First-principles data

Calculations on a Ga dangling bond with As, As, O back bonds plus an extra Br, near the interface of Al2O3 and cation-terminated In0.5Ga0.5As(001) (0.4 Å into In0.5Ga0.5As from interface 1 (cation-terminated top (001) face of In0.5Ga0.5As, in contact with Al2O3)) with HISS (remark: one site in one model; the site was built around H, so may be tight; a lower structure may be missing; not checked against measurements) yield a passivation reaction energy relative to Br2 molecules, with the Fermi level at In0.5Ga0.5As midgap (negative if exothermic) of -1.77 eV and a passivation energy E_pass (HBr in, 1/2 H2 out, negative = exothermic) at midgap Fermi level of In0.5Ga0.5As of -1.20 eV.